According to r²SCAN+U, SnNiO₃ (R3c, No. 161) has a volume of 11.0 Å³/atom.